Relaxed structures from a DFT study of interstitial H in amorphous In-Sb oxide (In:Sb = 5:1)

They can include metastable forms and reference structures, such as a clean host or a free molecule. Learned potentials proposed many of the starting structures, and made any amorphous part.

A periodic cell (HIn50O100Sb10, charge -1), relaxed in HSE06:
161
Lattice="12.938 0 0 0 12.938 0 0 0 12.938" pbc="T T T"
In 7.856 0.207 0.047
O 10.173 0.071 0.076
O 2.84 7.472 0.163
In 4.593 12.02 0.16
O 0.601 0.491 0.272
Sb 10.922 4.458 0.362
O 10.113 9.214 0.382
O 8.268 11.147 0.502
In 11.675 1.401 0.615
In 3.271 4.962 0.599
O 7.231 8.822 0.749
O 1.868 10.845 0.978
In 3.102 9.255 1.107
In 10.6 11.236 1.057
O 3.383 0.501 1.179
O 5.629 2.647 1.183
In 0.176 6.766 1.174
In 5.75 7.37 1.198
O 2.571 3.073 1.285
O 12.321 3.395 1.26
O 7.55 6.099 1.298
O 11.252 6.024 1.435
In 7.6 3.132 1.644
O 9.564 3.959 1.736
O 4.654 5.74 1.92
O 5.851 11.804 1.882
O 8.048 1.076 2.026
O 1.557 5.501 2.023
In 1.624 12.657 2.023
O 1.224 8.271 2.238
O 4.606 8.749 2.338
In 7.335 10.28 2.279
O 12.238 11.513 2.447
In 4.15 2.156 2.478
O 10.863 1.236 2.61
In 0.921 3.504 2.67
O 9.38 11.561 2.911
In 8.42 6.82 3.072
O 0.94 1.386 3.163
O 8.748 8.832 3.214
In 0.398 9.86 3.257
O 6.774 4.127 3.36
Sb 9.191 0.606 3.517
O 6.389 7.032 3.62
In 10.308 3.946 3.676
Sb 5.264 5.394 3.726
In 1.976 6.846 3.723
O 1.662 11.418 3.735
In 12.296 0.219 3.889
O 3.964 3.894 3.893
In 5.723 12.222 3.994
O 4.566 1.003 4.066
O 6.359 10.212 4.12
O 12.272 3.638 4.171
O 8.953 2.48 4.292
O 11.696 9.175 4.328
O 3.925 6.781 4.362
In 9.799 10.073 4.425
O 9.22 5.543 4.472
In 5.022 8.691 4.463
O 1.57 4.987 4.621
O 12.205 6.372 4.587
O 7.71 12.882 4.559
O 10.507 0.207 4.898
O 1.194 8.393 4.921
In 7.282 3.48 5.338
O 5.744 5.034 5.572
O 3.475 10.152 5.628
Sb 12.817 4.833 5.671
In 1.967 11.644 5.742
Sb 12.43 7.96 5.753
In 3.155 4.297 5.854
O 12.919 12.623 5.911
O 2.543 0.615 6.128
O 5.482 12.293 6.093
In 4.523 1.173 6.283
O 9.927 10.74 6.287
O 6.461 2.017 6.493
O 11.077 4.428 6.473
O 10.63 7.739 6.477
In 7.392 0.125 6.648
O 1.017 3.545 6.582
O 5.057 8.438 6.63
In 9.459 5.97 6.651
In 0.852 1.501 6.805
O 0.334 6.377 6.893
In 10.85 12.564 6.906
O 8.476 4.001 7.022
O 3.531 5.91 7.065
O 12.615 9.394 7.084
O 3.845 2.939 7.217
In 5.599 6.485 7.208
O 7.639 6.805 7.178
O 9.213 0.902 7.286
In 10.123 2.731 7.417
Sb 3.73 9.6 7.456
O 11.865 1.562 7.689
H 5.183 3.944 7.714
O 2.252 11.052 7.806
In 10.57 9.419 7.888
O 2.291 8.456 8.04
O 5.719 4.597 8.213
In 2.009 6.366 8.266
O 7.011 12.169 8.482
O 8.672 9.294 8.607
O 10.524 11.515 8.699
O 1.571 1.366 8.849
O 9.73 6.225 8.839
O 4.298 0.666 8.905
In 0.75 9.729 8.917
In 7.484 3.859 8.953
O 4.449 10.25 9.082
In 3.349 2.625 9.225
In 8.006 7.457 9.17
O 5.878 7.505 9.329
O 12.321 4.035 9.437
O 2.178 4.437 9.376
In 2.625 12.456 9.364
O 9.483 3.225 9.48
In 8.411 11.139 9.514
In 12.674 1.925 9.683
O 11.814 9.113 9.683
In 6.163 0.412 9.916
O 0.554 11.677 9.906
O 6.409 2.466 10.027
O 0.819 6.602 10.006
In 10.571 4.989 10.161
O 7.218 5.424 10.412
O 3.503 7.449 10.439
O 11.233 0.873 10.562
Sb 5.12 5.887 10.571
In 11.375 11.793 10.551
Sb 0.768 4.62 10.711
In 5.123 9.07 10.734
O 8.249 0.097 10.798
O 1.65 9.393 10.893
O 6.997 10.106 11.003
In 9.383 1.815 11.062
O 9.681 10.486 11.099
O 3.711 2.441 11.264
O 0.857 2.777 11.331
O 8.761 7.884 11.324
Sb 1.864 7.542 11.438
O 2.782 12.548 11.476
In 11.383 8.921 11.665
O 12.131 5.178 11.794
O 5.851 0.328 12.043
In 5.676 2.695 12.025
O 9.611 5.156 12.034
O 1.87 5.494 12.044
O 5.818 7.228 11.977
In 1.212 11.243 11.974
In 7.877 6.229 12.236
O 10.763 2.813 12.282
O 4.995 4.721 12.313
Sb 8.377 9.565 12.275
O 12.117 10.857 12.301
O 0.119 7.828 12.383
In 2.29 1.591 12.483
O 7.839 2.395 12.534
O 4.313 10.07 12.455
